1. Mg3Cd4Se7 (R3m, No. 160): HSE effective mass of electrons 0.16 m_0
2. Sc2CoSn (P4/mmm, No. 123): DFT-LDA (remark: doubtful) largest local magnetic moment (spin contribution) 0.000 μ_B
3. Li14Mn2O9 (P-3, No. 147), +2% biaxial strain parallel to (0001): PBEsol+SOC net magnetization 0.4 μB per atom
4. ZrPdAuIn (F-43m), +1% biaxial strain in the (111) plane: r2SCAN-L average DOS within approximately ±0.2 eV of the Fermi level 0.457 states/eV per atom, Fermi velocity averaged over the Fermi surface 5.651 10⁵ m/s, strain-induced change in total energy 2.550 meV/atom, avg. in-plane stress (+ = tension) 2.226 GPa
5. 2H-aluminum phosphide, -2.25% biaxial strain parallel to (0001): GGA-PBEsol lattice strain perpendicular to the (0001) planes 1.237 %
6. ScGaGe (Cmcm), on the lattice of ScSiGe: GGA-PBEsol compression modulus 101 GPa
7. Hf3TiFe8 (R3m, No. 160), -0.75% biaxial strain parallel to (10-10): PET-OMat-S (machine-learned potential) strain-induced change in total energy 1.106 meV/atom, avg. in-plane stress (+ = tension) -1.703 GPa
8. Ga3Al5P7As (R3m), -0.75% biaxial strain in the (0001) plane: GGA-PBEsol calculated minimum direct energy gap 1.704 eV
9. Ba4As2S (Fd-3m, No. 227), at the lattice parameters of Ba4P2S: HSE calculated minimum direct energy gap 1.528 eV
10. Cd2Mn2SSe3 (P1, No. 1), uniaxial strain ∥ [001]: -1.2%: TPSS net magnetization 0.0 μB per atom
11. Fe2PtAgNi4 (P4/mmm): mBEEF (remark: doubtful: it includes the strain energy of another functional's geometry) formation energy from the elements -0.1 eV/atom
12. Mo2S2SeTe (P3m1, No. 156), -1% biaxial strain parallel to (0001): HSE03 calculated E_gap 0.9 eV
13. A15 Ta3Au (Pm-3n, No. 223), +2.4% strain along the [110] axis, no transverse cell relaxation: DFT-LDA average DOS within approximately ±0.2 eV of the Fermi level 1.492 states/eV per atom
14. Sc4FeIr (P4/mmm, No. 123): r²SCAN average DOS within approximately ±0.2 eV of the Fermi level 0.559 states/eV per atom
15. Pd3Nb2S8 (P-3m1): rVV10 formation energy from the elements -0.7 eV/atom
16. Hf2PtNi (P2_1/m, No. 11): GGA-PBEsol formation energy from the elements -0.8 eV/atom
17. PuSi2 (Cmmm): MS1 net magnetization 0.0 μB per atom
18. MgZn7S8 (I-42m, No. 121): PET-OMat-S+D3(BJ) (machine-learned potential) (remark: without LO-TO splitting) highest-frequency Γ mode without LO–TO splitting 392 cm⁻¹
19. Pd5Cu2Sb (I4/mmm): OFR2 average DOS within approximately ±0.2 eV of the Fermi level 0.450 states/eV per atom
20. Sc2FeCo3 (R-3m, No. 166), -1.6% biaxial strain parallel to (0001): GGA-PBEsol average DOS within approximately ±0.2 eV of the Fermi level 1.158 states/eV per atom, spin polarization near EF -19.27 %, largest local magnetic moment (spin contribution) 1.667 μ_B, MAE per atom (> 0 for easy axis) -0.048 meV/atom, magnetocrystalline anisotropy energy density (positive for an easy axis) -0.601 MJ/m³, mL (most magnetic element) 0.044 μ_B
21. SiGe (P-6m2, No. 187): Tersoff (force field) minimum optical phonon frequency ω_min at the Γ point (imaginary modes negative) 84.63 cm⁻¹
22. TaIr5 (C2/m): GGA-PBEsol (remark: without LO-TO splitting) highest-frequency Γ mode without LO–TO splitting 179 cm⁻¹
23. LiMgFeO3 (Imm2, No. 44), uniaxial strain ∥ [001]: +1.5%: r²SCAN length of lattice vector a 2.952 Å, b lattice parameter 4.061 Å, c-axis length 9.055 Å, mass per unit volume 4.134 g/cm³, nearest-neighbor distance averaged over all atoms 2.031 Å, minimum distance from O to its nearest neighbors 2.027 Å
24. K2PtCl6 (P4/mnc): GGA-PBEsol static dielectric constant κ 8